| formula | symmetry | theory | interband ε2 averaged over 800–2500 nm |
|---|---|---|---|
| CaRhAl4 | Pmma | r2SCAN meta-GGA | 13 |
| hexagonal Pr2Co2I | P63/mmc | r2SCAN+rVV10 | 18 |